Calculated properties

crystal; symmetry; case; theory; result
Ga3Al10Zn2P6As9; P1; close pair; r2SCAN+rVV10; "calculated width of the largest electronic gap close to EF 1.595 eV; calculated E_LUMO − E_HOMO 0.000 eV"
Ga₂In₃P₃Sb₂(010) surface; Cm, no. 8; 8.4 Å thick film; HISS; electron affinity 3.8 eV
Mg2CdHgSe4; P3m1; (11-20) surface, 8.6 Å film; PBEsol; calculated VBM–CBM gap 1.6 eV
Al₃In₄P₆As; R3m, no. 160; Hg_In (site 1 of 4), sublattice concentration 1/12; PBEsol; "calculated width of the largest electronic gap close to EF 0.842 eV; calculated E_LUMO − E_HOMO 0.000 eV"